Computed values

Na6Sb7S13 [R-3] was studied in r²SCAN+rVV10, where its crystal density equals 3.91 g/cm3, its atomisation energy per atom equals 3.26 eV/atom and its density of states at the Fermi energy equals 0.122 per eV per atom.
EuSiO4H2 [C2] was studied in DFT-r2SCAN (remark: the magnetic order is undecided), where its net magnetization equals 0.88 Bohr magnetons per atom.
Li6CuSi2 [P3m1] was studied in DFT-PBE, where its bulk modulus equals 44 GPa.
Within r²SCAN+U, Mg2CrO4 [Fd-3m] is found to have an atomic volume of 10.2 Å^3/atom.
Within r²SCAN+U, the lanthanum iron oxide LaFeO4 [I4_1/amd] (remark: the magnetic order is undecided) is found to have a maximum on-site magnetic moment of 2.38 μ_B, a saturation magnetization of 0.39 T and a FM stabilisation energy against the most favourable competing order of 0.0 meV per magnetic atom.
Within DFT-r2SCAN, intermetallic LiCo7 [Im-3m] is found to have a net magnetization of 1.61 Bohr magnetons per atom.
Within DFT-r2SCAN, Fe8As [R-3] is found to have a maximum on-site magnetic moment of 2.77 μ_B, a saturation magnetization of 2.27 T, a magnitude of the spin polarization at the Fermi level of 31 % and a FM stabilisation energy against the most favourable competing order of 249 meV per magnetic atom.
B2 hafnium nitride was studied in DFT-r2SCAN, where its crystal density equals 14.49 g/cm3, its energy relative to the most stable decomposition products equals 1061 meV per atom, its atomisation energy per atom equals 6.43 eV/atom and its density of states at the Fermi energy equals 0.48 per eV per atom. In experiments on HfN (Fm-3m), the density is 14 g/cm³ (theoretical density) and the cohesive energy is 371 kcal/mol.
the zinc iron oxide Zn2FeO3 [Cmc2_1] was studied in r²SCAN+U, where its enthalpy of formation equals -1.59 eV/atom.
the sodium silver lutetium fluoride NaAgLuF5 [Pmc2_1] was studied in DFT-r2SCAN, where its atomic volume equals 12.9 Å^3/atom.
Li3LuSb2 [P-3m1] was studied in DFT-r2SCAN, where its enthalpy of formation equals -0.91 eV/atom.
Within r²SCAN+rVV10, CuGeSiO5 [Imm2] is found to have a maximum on-site magnetic moment of 0.69 μ_B, a saturation magnetization of 0.00 T and a FM stabilisation energy against the most favourable competing order of -4 meV per magnetic atom.